First-principles data

Compound  Symmetry  System  Theory  Remark  Electronic density of states near the Fermi level (within about 0.2 eV) [states/eV per atom]
PtY2Si(001) surface  #11  7.3 Å thick  r2SCAN+SOC  doubtful  0.287